Relaxed structures from a DFT study of an Al vacancy near the interface of Si3N4 on the polar faces of Al0.25Ga0.75N

They can include metastable forms and reference structures, such as a clean host or a free molecule. Learned potentials proposed many of the starting structures, and made any amorphous part.

A periodic cell (Al39Ga110H42N292Si100, charge +3), relaxed in HSE06:
583
Lattice="11.0371 11.4701 0 -11.9201 11.4701 0 -0.3003 -0.2072 23.7841" pbc="T T T"
H -4.153 10.319 0.011
H 7.26 10.313 0.015
N -1.714 12.664 0.468
N 9.754 12.675 0.462
N -0.404 18.099 0.528
N 0.054 6.616 0.574
N -2.316 4.405 0.672
N -2.74 15.875 0.668
N -5.822 16.493 0.74
N 0.737 3.526 0.81
N -0.907 9.674 0.835
N -7.172 11.073 0.756
N 4.294 11.061 0.773
N -4.915 13.445 0.8
N 6.538 13.447 0.802
N -8.089 14.182 0.797
N 3.385 14.177 0.829
N 0.312 14.982 0.831
N 5.637 16.497 0.753
N 1.675 20.37 0.831
N -1.36 21.15 0.812
N -3.18 7.373 0.91
N -6.239 8.04 0.898
N 5.234 8.047 0.887
N -3.62 18.842 0.918
Ga 2.567 4.115 1.04
N 2.112 8.83 0.953
N -4 10.42 1.002
N 7.461 10.419 0.998
N -10.288 11.885 0.975
N 1.198 11.856 0.987
N 2.651 17.274 0.956
N 3.116 5.795 1.081
Ga -3.151 13.968 1.213
Ga 8.286 13.96 1.219
Al 0.393 1.669 1.316
Ga -1.354 7.863 1.315
Al -2.219 10.973 1.312
Al 9.241 10.961 1.287
Al -0.027 13.139 1.347
Ga -6.205 14.677 1.342
Ga -1.783 19.321 1.318
Ga -0.559 4.88 1.361
Ga -3.668 5.577 1.418
Ga -5.375 11.738 1.397
Ga 6.086 11.738 1.413
Ga -8.552 12.346 1.383
Ga 2.926 12.357 1.433
Ga 5.233 14.662 1.384
Ga 2.134 15.56 1.447
Ga -0.96 16.339 1.381
Ga -4.076 17.042 1.439
Al 4.312 17.738 1.439
Ga 1.338 18.516 1.362
Al 0.388 21.647 1.41
Al 4.826 6.28 1.526
Ga 1.779 6.994 1.472
Ga -4.502 8.636 1.526
Ga 6.978 8.626 1.543
Ga -7.585 9.319 1.469
Ga 3.913 9.32 1.512
Al 0.84 10.167 1.456
N 0.366 1.776 3.249
N -2.246 10.937 3.235
N 9.241 10.947 3.212
N -3.094 13.983 3.235
N 8.345 13.989 3.244
N -0.566 4.868 3.291
N -3.683 5.568 3.349
N 5.072 6.409 3.313
N -1.401 7.857 3.287
N -8.423 12.422 3.349
N -0.07 13.218 3.27
N -6.219 14.808 3.321
N 5.215 14.798 3.348
N -0.926 16.314 3.297
N -1.808 19.317 3.283
N 0.421 21.56 3.323
N -4.549 8.629 3.437
N -7.59 9.32 3.399
N 3.901 9.314 3.444
N 0.869 10.026 3.361
N -5.393 11.683 3.357
N 6.084 11.682 3.366
N 3.057 12.42 3.385
N 2.141 15.525 3.397
N -4.026 16.997 3.365
N 4.374 17.807 3.363
N 1.29 18.59 3.362
N 6.988 8.661 3.455
N 1.743 6.998 3.611
Ga -2.381 4.29 3.949
Ga -0.94 9.663 3.95
Ga -10.234 11.909 3.908
Ga 1.255 11.916 3.914
Ga -1.8 12.71 3.939
Ga 9.611 12.687 3.932
Ga -4.844 13.474 3.9
Ga 6.532 13.485 3.92
Ga -2.673 15.754 3.937
Al -5.794 16.577 3.937
Al 2.592 17.302 3.91
Ga -1.375 21.112 3.92
Ga 0.436 3.46 4.045
Ga -3.196 7.359 3.975
Al -6.276 8.076 4.005
Al 5.256 8.07 3.985
Ga -4.021 10.438 3.963
Ga 7.461 10.455 3.956
Ga -7.109 11.092 4.019
Ga 4.352 11.15 4.041
Ga 3.458 14.227 3.985
Ga 0.377 14.989 3.959
Al 5.617 16.532 3.968
Ga -0.471 18.078 3.982
Ga -3.585 18.816 3.954
Al 1.69 20.321 3.989
Ga -0.204 6.609 4.061
Al 2.182 8.894 4.08
Ga -7.711 13.991 4.055
N 2.307 5.873 4.221
N 2.501 5.898 5.467
N -5.785 16.511 5.843
N 2.552 17.322 5.84
N -1.387 1.243 5.878
N 0.728 3.556 5.898
N -2.249 4.312 5.889
N -3.183 7.377 5.907
N -6.304 8.144 5.882
N 5.195 8.162 5.889
N -9.32 8.865 5.888
N 2.154 8.918 5.948
N -0.958 9.669 5.895
N -4.067 10.469 5.913
N 7.43 10.488 5.914
N -10.231 11.95 5.873
N 1.248 11.953 5.889
N -1.825 12.706 5.89
N -4.94 13.445 5.878
N 6.541 13.442 5.893
N 3.452 14.228 5.926
N -8.031 14.259 5.882
N 0.339 15.022 5.913
N -2.646 15.764 5.892
N 5.652 16.524 5.852
N -0.474 18.038 5.934
N -3.583 18.842 5.904
N -1.388 21.136 5.872
N -0.132 6.593 5.972
N 4.371 11.142 5.991
N -7.121 11.15 5.966
Ga -2.737 2.504 6.518
Ga 2.521 4.016 6.456
Ga -3.638 5.575 6.507
Ga -6.719 6.331 6.516
Al 1.561 7.254 6.518
Ga -4.535 8.664 6.511
Ga 7.023 8.695 6.504
Al -7.596 9.37 6.524
Ga -10.653 10.143 6.546
Ga 9.214 10.925 6.549
Al -5.375 11.696 6.528
Al 6.104 11.703 6.538
Ga -3.149 13.976 6.515
Ga 5.217 14.74 6.536
Ga 2.129 15.531 6.523
Al -0.919 16.279 6.524
Ga -3.972 17.032 6.493
Al 1.278 18.57 6.488
Ga -1.797 19.353 6.53
Ga 0.362 1.705 6.577
Al -0.557 4.832 6.562
Ga 5.117 6.431 6.589
Ga -1.451 7.928 6.571
Al 3.899 9.4 6.556
Ga 0.799 10.211 6.58
Ga -2.286 10.94 6.553
Ga -8.485 12.417 6.573
Ga 3.009 12.451 6.571
Ga -0.059 13.23 6.562
Ga -6.217 14.75 6.552
N 2.608 4.043 8.39
N -0.498 4.801 8.425
N -3.659 5.564 8.434
N 1.714 7.106 8.358
N -4.544 8.64 8.448
N 6.946 8.639 8.442
N -7.562 9.346 8.407
N 3.921 9.341 8.429
N -5.392 11.7 8.425
N 6.095 11.697 8.438
N -3.171 13.982 8.449
N -0.929 16.27 8.416
N -4.094 17.034 8.422
N 1.282 18.578 8.375
N 0.415 1.717 8.519
N -2.724 2.512 8.451
N -6.657 6.328 8.471
N 4.832 6.33 8.456
N -1.391 7.929 8.493
N -10.635 10.206 8.509
N 0.832 10.204 8.537
N -2.278 10.927 8.497
N 9.213 10.928 8.492
N -8.503 12.494 8.508
N 2.976 12.48 8.528
N -0.031 13.181 8.527
N -6.294 14.768 8.479
N 5.187 14.764 8.489
N 2.167 15.487 8.48
N -1.815 19.394 8.468
Ga -2.301 4.316 9.046
Ga -0.063 6.617 9.043
Ga -3.187 7.37 9.037
Al -6.266 8.1 9.036
Ga -2.714 15.787 9.035
Ga -0.48 18.082 9.028
Ga -3.6 18.842 9.022
Ga -1.402 1.245 9.122
Ga 0.835 3.532 9.127
Al -5.384 5.042 9.059
Ga 3.009 5.835 9.075
Al 5.227 8.131 9.056
Ga -9.329 8.865 9.113
Ga 2.15 8.885 9.128
Ga -4.06 10.419 9.095
Ga 7.428 10.427 9.098
Ga -7.169 11.142 9.069
Ga 4.309 11.157 9.082
Ga -1.836 12.717 9.117
Ga -4.937 13.471 9.1
Ga 6.531 13.481 9.102
Al -8.026 14.247 9.089
Al 3.452 14.24 9.11
Ga 0.402 14.996 9.139
Al -5.795 16.499 9.072
Ga 2.574 17.294 9.094
Ga -0.934 9.715 9.22
Al -10.208 11.929 9.171
Al 1.271 11.941 9.184
Ga -1.361 21.173 9.2
N -5.355 5.006 10.947
N -3.143 7.386 10.935
N -6.273 8.094 10.918
N 5.209 8.09 10.923
N -5.795 16.477 10.945
N -0.463 18.118 10.947
N -3.581 18.857 10.923
N -2.287 4.319 10.958
N 2.964 5.849 11.008
N -0.02 6.649 10.95
N -7.22 11.06 10.999
N 4.263 11.054 11.012
N 3.459 14.241 11.005
N -8.028 14.254 10.977
N -2.729 15.79 10.951
N 2.519 17.319 11.036
N -1.411 1.304 11.054
N 0.825 3.51 11.104
N -9.304 8.815 11.073
N 2.175 8.811 11.079
N -4.055 10.419 11.05
N 7.43 10.418 11.051
N -10.239 11.93 11.078
N 1.24 11.928 11.097
N -1.86 12.773 11.053
N -4.891 13.46 11.058
N 6.595 13.458 11.064
N 0.375 14.972 11.129
N -0.93 9.763 11.222
N -1.365 21.232 11.21
Ga -0.516 4.872 11.535
Ga -0.953 16.342 11.533
Al 0.354 1.718 11.643
Al -2.697 2.584 11.588
Ga -3.628 5.625 11.597
Ga -6.703 6.277 11.564
Ga 4.781 6.278 11.566
Ga -1.389 7.909 11.617
Ga -4.504 8.603 11.576
Ga 6.987 8.603 11.577
Al -7.557 9.272 11.61
Al 3.924 9.275 11.618
Ga -5.461 11.645 11.598
Ga 6.022 11.647 11.603
Al -3.138 14.057 11.582
Ga -6.26 14.703 11.636
Ga 5.222 14.705 11.641
Ga -4.056 17.097 11.592
Ga -1.822 19.375 11.609
Al 1.666 7.079 11.68
Ga -8.454 12.447 11.7
Ga 3.028 12.446 11.718
Al -0.095 13.185 11.655
Al 1.224 18.548 11.678
Ga 2.602 4.067 11.785
Ga -2.357 11.039 11.774
Ga 9.13 11.034 11.772
Ga 2.16 15.535 11.789
Ga -10.538 10.12 11.874
Ga 0.937 10.126 11.883
H 0.252 1.532 13.22
H -0.219 12.971 13.229
H -8.239 12.609 13.273
H 3.252 12.591 13.295
N -2.535 2.947 13.388
N -5.826 11.501 13.426
N 5.655 11.497 13.431
N -2.984 14.418 13.384
N -0.68 5.196 13.454
N -3.402 5.766 13.503
N -6.47 6.103 13.456
N 5.002 6.105 13.454
N 1.391 7.153 13.546
N -1.49 7.808 13.501
N -4.502 8.275 13.456
N 6.974 8.274 13.453
N -1.127 16.67 13.454
N -3.847 17.238 13.499
N 0.943 18.631 13.545
N -1.936 19.283 13.496
N -7.425 8.69 13.554
N 4.053 8.69 13.557
N 2.949 4.28 13.654
N -6.349 14.611 13.725
N 5.132 14.609 13.735
N 2.509 15.751 13.66
N -9.906 9.837 13.809
N 1.569 9.829 13.813
N -2.899 11.475 13.806
N 8.582 11.474 13.807
H -0.018 4.53 13.883
Si -2.326 4.565 13.938
H -5.378 14.866 13.935
Si -2.77 16.037 13.935
H -0.463 16.005 13.88
Si -3.087 7.408 14.014
Si -5.994 7.612 14.045
Si 5.484 7.615 14.047
H -7.22 9.62 13.952
H 4.259 9.62 13.955
H 6.101 14.865 13.95
Si -3.529 18.88 14.013
Si -0.216 6.837 14.12
Si -0.661 18.31 14.117
Si -7.371 16.122 14.218
Si 4.108 16.123 14.22
H 0.451 2.651 14.311
Si 2.379 8.345 14.318
H 0.011 14.117 14.307
Si 1.937 19.817 14.314
H -2.16 10.984 14.361
H 9.32 10.983 14.363
Si -4.523 11.193 14.489
Si 6.957 11.194 14.494
Si -6.301 12.826 14.465
Si 5.173 12.826 14.466
Si -3.076 13.2 14.571
Si 8.403 13.199 14.574
N 0.556 3.394 15.011
N 0.113 14.861 15.005
Si 2.175 3.905 15.126
Si -10.579 10.608 15.108
Si 0.897 10.605 15.111
Si 1.733 15.375 15.126
N -4.654 12.859 15.155
N 6.826 12.86 15.156
N -10.391 12.28 15.379
N 1.086 12.276 15.378
N -0.806 10.652 15.53
N -1.245 22.125 15.527
N -2.269 4.318 15.603
N -2.715 15.785 15.599
N -3.016 7.852 15.717
N -8.545 14.215 15.703
N 2.93 14.215 15.707
N -3.461 19.324 15.715
N -1.373 1.84 15.768
N -5.793 7.652 15.754
N 5.684 7.654 15.755
N -4.893 10.176 15.783
N 6.586 10.179 15.789
N -7.257 11.947 15.768
N 4.221 11.947 15.772
N -1.817 13.309 15.767
N -0.385 6.786 15.87
N -7.218 16.306 15.947
N -0.832 18.257 15.866
Si -0.858 3.46 16.032
N -8.673 8.049 16.003
N 2.804 8.046 16.006
Si -1.3 14.93 16.025
N 4.259 16.308 15.95
Si -0.093 0.81 16.134
Si -0.536 12.278 16.136
Si -8.892 12.654 16.14
Si 2.584 12.654 16.143
H -2.438 5.106 16.212
H -2.88 16.572 16.211
N 1.947 5.252 16.255
Si -4.446 8.587 16.288
Si 7.031 8.589 16.292
N 1.502 16.724 16.252
Si -7.109 7.929 16.746
Si 4.369 7.933 16.748
N -10.196 10.024 16.744
N 1.281 10.021 16.746
Si -2.117 19.05 16.748
Si -1.673 7.581 16.75
Si -6.21 10.863 16.772
Si 5.267 10.868 16.778
Si -7.384 14.815 16.842
Si 4.092 14.817 16.844
H -5.504 13.527 16.92
H 5.975 13.531 16.934
Si 0.492 5.749 17.008
Si 0.047 17.219 17.004
Si 3.44 5.395 17.056
Si -0.369 10.197 17.148
Si 2.993 16.865 17.056
Si -0.809 21.667 17.145
Si -8.971 9.162 17.44
Si 2.506 9.164 17.445
N -7.238 9.577 17.376
N 4.238 9.578 17.378
N -0.408 4.215 17.475
N -0.852 15.683 17.468
N -6.229 13.828 17.578
N 5.246 13.833 17.585
H -4.671 6.052 17.706
H -5.113 17.522 17.697
N -1.176 8.91 17.792
N -9.323 12.828 17.788
N 2.148 12.827 17.787
N -1.622 20.384 17.785
N -0.142 0.314 17.858
N -2.075 6.429 17.945
N -0.587 11.781 17.858
N -2.52 17.9 17.942
N 4.048 6.704 17.953
N -4.395 8.765 18.003
N 7.076 8.768 18.007
N -5.063 11.587 18.024
N 6.397 11.591 18.035
N 3.606 18.175 17.951
N 3.499 4.006 18.063
N 3.054 15.479 18.064
H -9.894 12.095 18.179
H 1.584 12.093 18.186
N 0.606 6.74 18.447
N 0.159 18.214 18.439
H -3.15 13.608 18.475
H 8.294 13.62 18.54
Si -3.99 17.464 18.647
Si -3.545 5.994 18.653
Si -4.102 10.355 18.725
Si 7.362 10.36 18.73
Si -9.251 14.203 18.792
Si 2.232 14.2 18.794
Si -1.415 3.89 18.909
Si -1.856 15.359 18.904
N -1.83 2.21 18.98
Si -5.994 12.742 18.996
Si 5.458 12.75 19.011
N -2.271 13.676 18.978
N -3.12 4.432 19.207
Si -0.911 6.512 19.227
N -9.37 8.842 19.177
N 2.108 8.845 19.186
N -3.564 15.898 19.191
Si -1.354 17.981 19.226
Si -1.122 0.68 19.261
Si -1.555 12.152 19.271
N -2.498 10.667 19.356
N 8.972 10.671 19.35
Si -1.363 9.296 19.49
Si -1.816 20.765 19.482
Si -4.974 8.121 19.562
Si 6.5 8.121 19.566
Si 4.275 6.282 19.668
Si 3.827 17.748 19.667
N 1.289 3.03 19.82
Si 1.607 7.267 19.785
N -6.932 11.408 19.797
N 4.54 11.401 19.817
N 0.863 14.499 19.828
Si 1.16 18.732 19.78
N -0.547 4.98 19.947
N -0.989 16.447 19.934
N -8.139 13.775 20.009
N 3.376 13.76 19.976
N -6.496 16.378 20.026
N 4.981 16.377 20.034
N 2.562 5.859 20.133
N -3.975 6.864 20.106
N -6.581 7.925 20.114
N 4.893 7.923 20.122
N 2.121 17.33 20.126
N -4.424 18.328 20.101
N -1.571 7.771 20.178
N 6.637 9.749 20.171
N -4.835 9.751 20.164
N -5.532 13.953 20.216
N 5.956 13.954 20.23
N -2.025 19.243 20.169
Si -4.38 4.056 20.287
Si -4.812 15.521 20.282
Si -9.765 10.052 20.412
Si 1.72 10.061 20.426
N -9.782 11.78 20.351
N 1.699 11.786 20.359
N -0.47 21.356 20.435
Si 1.132 4.663 20.454
N -0.023 9.883 20.451
Si 0.686 16.127 20.464
Si -6.689 9.732 20.635
Si -8.148 12.193 20.63
Si -7.027 14.84 20.593
Si 4.451 14.835 20.609
Si 4.783 9.737 20.651
Si 3.331 12.2 20.653
Si 1.126 1.589 20.883
Si 0.689 13.066 20.9
N -0.493 0.934 20.994
H -0.381 10.699 20.96
N -0.929 12.402 20.992
H -0.827 22.163 20.955
Si -2.784 7.382 21.318
Si -3.23 18.841 21.316
H -0.298 19.686 21.343
N 0.707 7.364 21.422
H 0.162 8.226 21.369
N 0.254 18.831 21.397
N -8.335 9.881 21.505
N 3.139 9.879 21.523
Si -4.212 10.088 21.758
Si 7.258 10.078 21.767
N -4.139 4.333 22.031
N -3.544 11.742 22.014
N 7.926 11.739 22.013
N -4.569 15.785 22.022
N 0.784 4.82 22.193
N -1.925 6.035 22.237
N -3.275 8.742 22.186
N 8.201 8.736 22.183
N -5.942 10.137 22.247
N 0.333 16.293 22.181
N -2.376 17.496 22.211
Si -1.679 1.241 22.347
N 5.53 10.14 22.259
H -4.355 12.302 22.294
H 7.114 12.296 22.297
N -7.847 12.388 22.316
N 3.624 12.402 22.335
N -7.409 15.112 22.26
N 4.059 15.109 22.266
N 1.654 2.284 22.39
N -1.391 3.03 22.37
H -6.031 6.146 22.39
H 5.462 6.142 22.377
Si -2.105 12.72 22.357
N 1.222 13.753 22.397
N -1.812 14.497 22.379
Si -0.16 6.238 22.487
Si -0.61 17.703 22.481
Si -2.537 4.414 22.676
Si -2.958 15.872 22.676
Si 0.323 3.328 22.839
Si -7.422 10.804 22.781
Si 4.046 10.816 22.8
Si -8.481 13.858 22.83
Si -6.143 16.226 22.768
Si 5.305 16.224 22.776
Si 2.974 13.874 22.889
Si -0.073 14.812 22.888
H -1.238 9.465 23.596
H 1.435 20.143 23.595
H -1.708 20.915 23.574
H -3.534 7.343 23.685
H -6.507 7.879 23.663
H 4.962 7.924 23.655
H 1.853 8.552 23.715
H -3.977 18.802 23.692
